DFT results

Mg2CdZnO4 (I-42m), (100) surface, 11.8 Å film; MACE-MPA-0 (machine-learned potential); surface energy per unit area 2.1 J/m²
monoclinic IrK2Cl2Br4 (C2/m), (110) surface plane, film thickness 11.5 Å; HSE; largest on-site spin moment 0.673 μB
tetragonal HfGeTe (P4/nmm); GGA-PBEsol; cell length a 3.838 Å; length of lattice vector c 8.443 Å; crystallographic density D_x 10.11 g/cm3; mean nearest-neighbour (NN) spacing 2.828 Å; shortest interatomic distance 2.714 Å [observed: a = 3.87, c = 8.5 Å (tetragonal), density = 9.88 g/cm³ (tetragonal, X-ray density)]
monoclinic Cu3NiPt2 (C2/m), (110) surface plane, film thickness 10.1 Å; vdW-DF-C09; density of states N(E) averaged over approximately E_F ± 0.2 eV 0.852 states/eV per atom
rhombohedral Zn3Cd4SeTe6 (R3m), neutral tellurium vacancy (site 4 of 6), 42-atom host supercell, chemical potentials taken from the elemental phases; r²SCAN+D4; defect formation enthalpy ΔH_f 2.6 eV
monoclinic VB2F8 (C2/m), neutral fluorine vacancy (site 1 of 3), 33-atom host supercell, chemical potentials taken from the elemental phases; HSE06+D3(BJ) (remark: doubtful: it includes the strain energy of another functional's geometry); defect formation enthalpy ΔH_f 6.4 eV
tetragonal Ga2Co2Y (I4/mmm), (100) surface plane, film thickness 6.0 Å; HSE; theoretical bandgap energy 0.0 eV
trigonal GaSiO3 (P-31m); HSE; cell length a 4.653 Å; length of lattice vector c 6.105 Å; crystallographic density D_x 4.230 g/cm3; mean nearest-neighbour (NN) spacing 1.800 Å; mean nearest-neighbour (NN) distance of gallium for a coordination number of 3 1.911 Å
triclinic HPb2PF10 (P-1), oxygen substituting for fluorine (site 3 of 5), 10% O doping; r²SCAN+rVV10; cell length a 4.342 Å; lattice parameter b 4.785 Å; mean dopant-site bond length (CN = 3) 2.355 Å; atomic volume change ΔΩ/Ω_0 -1.827 %
CaIn2Bi (P4/mmm); r²SCAN+SOC; density of states N(E) averaged over approximately E_F ± 0.4 eV 0.437 states/eV per atom
rhombohedral AlHf2N (R-3m); r²SCAN; density of states N(E) averaged over approximately E_F ± 0.2 eV 0.327 states/eV per atom; average band velocity magnitude at E_F 5.416 10⁵ m/s
Zr3TaCr8 (Cm), Y substituting for Zr (next to 12 Cr, 3 Ta and 1 Zr), 1 in 9; HSE (remark: doubtful: it includes the strain energy of another functional's geometry); substitutional energy 2.0 eV
MnFeGa12 (Amm2), Zn substituting for Ga (next to 1 Fe and 10 Ga), 1 in 24; HSE (remark: doubtful: it includes the strain energy of another functional's geometry); substitutional energy -0.3 eV
cubic CrNaRb2Cl6 (Fm-3m), zinc substituting for chromium, 1 out of 4; B3LYP; theoretical widest DOS gap near the Fermi level E_F 2.981 eV; total spin moment m_s of the cell 8 μB; largest on-site spin moment 2.593 μB
Ti5Sn3 (P63/mcm), Si substituting for Ti (8-fold site), 1 in 20; SCAN+rVV10; density of states N(E) averaged over approximately E_F ± 0.4 eV 0.835 states/eV per atom
sanmartinite (zinc tungsten oxide), arsenic substituting for tungsten, 1 out of 4; TASK; total spin moment m_s of the cell 1 μB; largest on-site spin moment 0.188 μB
Cu5Rh, slab model of the (010) surface, t ≈ 7 Å, outermost Cu atoms replaced with Ni; HSE; magnetic moment 0.5 μB per atom
Ni4Cu3Al7 (Amm2), Ge substituting for Al (site 2 of 7), 14.3% Ge; vdW-DF-cx; density of states N(E) averaged over approximately E_F ± 0.4 eV 0.297 states/eV per atom
orthorhombic CuCo3Nb2 (Ama2); GGA-PBEsol; volume per atom 12 Å³/atom
WNi3Pt3Cu5 (Cm); EAM (force field) (remark: doubtful: it relaxed to a cell whose proportions differ from the given one's by over 8%); volume per atom 12 Å³/atom
trigonal CoFe5 (P-3m1); TPSS (remark: doubtful: the cells may be in different spin or electronic states, so their differences needn't come from the stated change); density of states N(E) averaged over approximately E_F ± 0.4 eV 1.440 states/eV per atom
rhombohedral RhKTe2 (R-3m), platinum substituting for rhodium, 1 out of 7; GGA-PBEsol; theoretical widest DOS gap near the Fermi level E_F 0.428 eV; theoretical occupied-unoccupied gap 0.000 eV
tetragonal GaMnNi2 (I4/mmm), (100) surface plane, film thickness 3.7 Å; PBEsol+SOC; magnetic moment 1.1 μB per atom
tetragonal Zn4Ni5Cr (P4/mmm), (110) surface plane, film thickness 5.5 Å; r²SCAN (remark: doubtful: the cells may be in different spin or electronic states, so their differences needn't come from the stated change); workfunction 4.6 eV
triclinic Zr2Hf3S6Te4 (P1); BEEF-vdW; density of states N(E) averaged over approximately E_F ± 0.4 eV 0.222 states/eV per atom
rhombohedral Hg3CdTe4 (R3m), (11-20) surface plane, film thickness 4.6 Å; PET-OMat-S (machine-learned potential); surface energy per unit area 0.1 J/m²
stannite-type copper zinc tin selenide, rhodium substituting for copper, 1 out of 8; DFT-LDA (remark: doubtful: the moment doesn't fit the electron count, so bands are partly filled on this k-mesh); theoretical occupied-unoccupied gap 0.000 eV
Y3Pt2AgIn3 (P-62m); r²SCAN+rVV10+SOC; formation energy per atom -0.9 eV per atom
trigonal WNbTa2C2 (P3m1), (11-20) surface plane, film thickness 9.3 Å; r²SCAN+SOC (remark: doubtful: it includes the strain energy of another functional's geometry); surface energy per unit area 3.6 J/m²
monoclinic AuLiS2 (C2/m), phosphorus substituting for sulfur, 12.5% P doping; HSE; theoretical occupied-unoccupied gap 0.000 eV
tetragonal PtCs3H5 (P4/mbm), gold substituting for platinum, 1 out of 4; r²SCAN; substitutional energy 2.2 eV
monoclinic Sn3Ge3Se4Te2 (Cm), arsenic substituting for tellurium (next to 4 Ge and 2 Sn), 25% As doping; r²SCAN; cell length a 18.14 Å; lattice parameter b 4.111 Å; length of lattice vector c 8.760 Å; mean dopant-site bond length (CN = 6) 2.890 Å; atomic volume change ΔΩ/Ω_0 -2.738 %